{"compound": "Ca2RbCl5", "space_group": "Immm, #71", "system": "shear strain of +3.6% between the [010] and [100] directions", "method": "mBEEF", "energy relative to the unstrained structure [meV atom⁻¹]": 0.676, "shearing stress (τ) [GPa]": 0.247}
{"compound": "scheelite-type MoCaO4", "system": "-1.5% axial strain in the [110] direction", "method": "PET-OMAD-S (machine-learned potential)", "energy relative to the unstrained structure [meV atom⁻¹]": 0.868, "uniaxial stress (tension positive) [GPa]": -1.471}
{"compound": "Hg2AgBSe4", "space_group": "I-4, #82", "system": "+1.6% (001) biaxial strain, out-of-plane dimension fixed", "method": "PBEsol", "energy relative to the unstrained structure [meV atom⁻¹]": 4.863, "mean in-plane stress (negative in compression) [GPa]": 1.996}
{"compound": "SiP", "space_group": "P-3m1, #164", "system": "biaxially strained by -1% in the (0001) plane", "method": "LDA", "energy relative to the unstrained structure [meV atom⁻¹]": 2.366, "mean in-plane stress (negative in compression) [GPa]": -1.945}
{"compound": "Zn2SnCdTe4", "space_group": "C2/m, #12", "system": "+3% (010) biaxial strain, out-of-plane dimension fixed", "method": "PBEsol", "remark": "doubtful: two programs disagree under PBEsol", "energy relative to the unstrained structure [meV atom⁻¹]": 17.51}
{"compound": "Bi2ScNaO6", "space_group": "R3, #146", "system": "+3% (0001) biaxial strain, out-of-plane dimension fixed", "method": "r²SCAN", "energy relative to the unstrained structure [meV atom⁻¹]": 22.04, "mean in-plane stress (negative in compression) [GPa]": 7.889}
{"compound": "RbCu2VS4", "space_group": "Ama2", "system": "+6.75% shear strain between [100] and [010]", "method": "MACE-MPA-0 (machine-learned potential)", "energy relative to the unstrained structure [meV atom⁻¹]": 2.280, "shearing stress (τ) [GPa]": 0.481}
{"compound": "CdZn4S2Te3", "space_group": "R3m", "system": "+0.8% biaxial strain in the (10-10) plane", "method": "r²SCAN", "energy relative to the unstrained structure [meV atom⁻¹]": 1.018, "mean in-plane stress (negative in compression) [GPa]": 0.776}
{"compound": "ordered LiTa0.5Nb0.5O3", "space_group": "Amm2, #38", "system": "+1% (001) biaxial strain, out-of-plane dimension fixed", "method": "PET-OMat-S (machine-learned potential)", "energy relative to the unstrained structure [meV atom⁻¹]": 1.729, "mean in-plane stress (negative in compression) [GPa]": 1.888}
{"compound": "Rh5Nb", "space_group": "Cmmm, #65", "system": "biaxially strained by -2.4% in the (001) plane", "method": "PET-OMAD-S (machine-learned potential)", "energy relative to the unstrained structure [meV atom⁻¹]": 23.46, "mean in-plane stress (negative in compression) [GPa]": -11.47}
{"compound": "2H delafossite CuYO2", "system": "biaxially strained by -0.5% in the (0001) plane", "method": "AM05", "energy relative to the unstrained structure [meV atom⁻¹]": 0.427, "mean in-plane stress (negative in compression) [GPa]": -0.899}
{"compound": "stannite-type ZnCu2SiTe4", "system": "-1.5% axial strain in the [110] direction", "method": "r²SCAN", "energy relative to the unstrained structure [meV atom⁻¹]": 1.421, "uniaxial stress (tension positive) [GPa]": -1.149}